Calculated properties

[r²SCAN] BaSrCuO₃ in C2/c: average distance from Ba to its 7 nearest neighbors = 2.694 Å, average distance from Sr to its 7 nearest neighbors = 2.669 Å
[r²SCAN] Ba3SrSi6 in Amm2: average distance from Ba to its 7 nearest neighbors = 3.441 Å